Simulation summary

DFT-HSE06 gives monoclinic CdZn2S3(33-1) surface (No. 9) (outermost layer CdZn2S3, subsurface CdZn2S3, from the bulk band edges) a CBM depth below vacuum of 3.9 eV. DFT-r2SCAN gives hexagonal Bi2Si3O9(0001) surface (No. 176) (outermost layer Bi, subsurface 3 O, from the bulk band edges) a CBM depth below vacuum of 0.5 eV. DFT-r2SCAN gives triclinic Ga(SO4)F(100) surface (No. 2) (outermost layer half a layer of O, subsurface S, half a layer of O and O, from the bulk band edges) a CBM depth below vacuum of 5.3 eV. DFT-r2SCAN predicts that monoclinic Sr2Ca(BO3)2(20-1) surface (No. 12) (outermost layer O, subsurface B, from the bulk band edges) has a CBM depth below vacuum of 0.9 eV. DFT-r2SCAN predicts that CuAu-ordered GaAs0.5P0.5(001) surface (outermost layer half a layer of Ga, subsurface As, from the bulk band edges) has a CBM depth below vacuum of 3.3 eV. DFT-r2SCAN gives double perovskite NaPr2IrO6(11-3) surface (outermost layer O, subsurface 2 O, from the bulk band edges) (remark: 4f levels left out) a CBM depth below vacuum of 4.2 eV. DFT-HSE06 gives orthorhombic RuSi2(001) surface (No. 64) (outermost layer half a layer of Si, subsurface Ru, from the bulk band edges) a CBM depth below vacuum of 3.4 eV. r2SCAN+rVV10 gives triclinic NaP15(1-10) surface (No. 2) (outermost layer half a layer of Na, subsurface P, from the bulk band edges) a CBM depth below vacuum of 3.4 eV. DFT-HSE06 gives monoclinic Ba2ZnO3(010) surface (No. 15) (outermost layer half a layer of Zn4O2, subsurface Ba2O3, from the bulk band edges) a CBM depth below vacuum of 0.5 eV. DFT-r2SCAN gives triclinic Rb2Cu(H2P2O7)2·2H2O(100) surface (No. 2) (outermost layer H (out of HO), subsurface O (out of HO) and Rb, from the bulk band edges) a CBM depth below vacuum of 4.0 eV. DFT-r2SCAN gives tetragonal MgZn2F6(001) surface (No. 136) (outermost layer ZnF2, subsurface MgF2, from the bulk band edges) a CBM depth below vacuum of 2.5 eV. r2SCAN+U gives orthorhombic MgFeF4(010) surface (No. 65) (outermost layer F, subsurface MgFeF2, from the bulk band edges) a CBM depth below vacuum of 2.9 eV. DFT-HSE06 gives the (100) surface of cubic LaAlO3 (Pm-3m) (ending in half a plane of LaO over AlO2, from the bulk band edges) a CBM depth below vacuum of -0.1 eV. r2SCAN+U predicts that trigonal BaCaFe4O8(0001) surface (No. 162) (outermost layer half a layer of BaO2, subsurface 2 Fe, from the bulk band edges) has a CBM depth below vacuum of 2.0 eV. DFT-HSE06 gives the (210) surface of InAl3Sb4 (P-43m) (ending in Sb over 2 Al, from the bulk band edges) a CBM depth below vacuum of 3.4 eV. DFT-r2SCAN gives chalcopyrite CuBSe2(101) surface (No. 122) (outermost layer Se, subsurface B, from the bulk band edges) a CBM depth below vacuum of 3.5 eV. DFT-HSE06 gives rhombohedral K4Ru(NO2)6(0001) surface (No. 148) (outermost layer K, subsurface 3 O, from the bulk band edges) a CBM depth below vacuum of 1.1 eV. DFT-HSE06 predicts that rhombohedral Hf2Ru3Sb2(01-15) surface (No. 160) (outermost layer Ru, subsurface Hf and Ru, from the bulk band edges) has a CBM depth below vacuum of 2.7 eV. DFT-HSE06 gives α-Mg2V2O7(10-1) surface (outermost layer O, subsurface O, O and MgV, from the bulk band edges) a CBM depth below vacuum of 4.2 eV. DFT-HSE06 predicts that monoclinic Ba3SnP3(010) surface (No. 14) (outermost layer Sn, subsurface P, from the bulk band edges) has a CBM depth below vacuum of 2.4 eV. DFT-HSE06 gives the (010) surface of wurtzite-stannite Cu2CdGeS4 (Pmn21) (ending in 2 S over 2 Cu, from the bulk band edges) a CBM depth below vacuum of 4.1 eV. DFT-HSE06 gives monoclinic Ca2CoIrO6(010) surface (No. 14) (outermost layer O, subsurface O, pattern: 1 of 2 that end so, from the bulk band edges) a CBM depth below vacuum of 5.2 eV. r2SCAN+rVV10 gives the (110) surface of In4GeSb2Te (I-42m) (ending in half a plane of Sb over In, from the bulk band edges) a CBM depth below vacuum of 5.0 eV. DFT-r2SCAN predicts that monoclinic PdSeO4(11-1) surface (No. 15) (outermost layer SeO2, subsurface O, from the bulk band edges) has a CBM depth below vacuum of 5.5 eV. DFT-HSE06 gives the (10-10) surface of NaBaPdH3 (P63/mmc) (ending in half a plane of Na over 2 H, from the bulk band edges) a CBM depth below vacuum of 0.9 eV. DFT-HSE06 gives 6H-Ba3Cr2WO9(10-10) surface (No. 194) (outermost layer 2 O, subsurface Ba2Cr2O2, from the bulk band edges) a CBM depth below vacuum of 1.9 eV. r2SCAN+U+rVV10 predicts that orthorhombic Mn(OH)Cl(001) surface (No. 62) (outermost layer H, subsurface Cl, from the bulk band edges) has a CBM depth below vacuum of 1.8 eV. r2SCAN+U predicts that trigonal BaMgNiF6(10-11) surface (No. 163) (outermost layer F, subsurface F and Ni, from the bulk band edges) has a CBM depth below vacuum of 2.0 eV. DFT-HSE06 gives orthorhombic ZnBeS2(110) surface (No. 33) (outermost layer BeS, subsurface BeS, from the bulk band edges) a CBM depth below vacuum of 2.3 eV. DFT-HSE06 gives monoclinic SbSe2(31-2) surface (No. 12) (outermost layer Se, subsurface Se, Se and SbSe, from the bulk band edges) a CBM depth below vacuum of 4.0 eV. DFT-HSE06 gives tetragonal Ca2NiN2(110) surface (No. 139) (outermost layer Ca2NiN2, subsurface Ca2NiN2, from the bulk band edges) a CBM depth below vacuum of 2.1 eV. DFT-r2SCAN gives tetragonal SrMg2V2O8(110) surface (No. 110) (outermost layer half a layer of O, subsurface O (out of MgV2O4), MgV2O3 (out of MgV2O4), half a layer of O and O, from the bulk band edges) a CBM depth below vacuum of 5.0 eV.